Computed values

We ran HSE on a near-interface Si vacancy in SiO2/Si0.75Ge0.25(110) with the Si0.75Ge0.25 strained to match Si (8.5 angstroms inside the Si0.75Ge0.25 from interface 2, at a site with 1 Ge and 3 Si bonds) (remark: one site in one model; a nearby site is lower; a lower state of another sort isn't counted; this method missed its lab check) and found that its ET,vert(0→-1) − EV(Si0.75Ge0.25) is 0.75 eV, its lattice relaxation energy following the vertical 0 → -1 transition is 0.23 eV, its ET,vert(-1→0) − EV(Si0.75Ge0.25) is 0.31 eV, its lattice relaxation energy following the vertical -1 → 0 transition is 0.21 eV and its ΔQ (0/-1) is 4.2 amu^½ Å.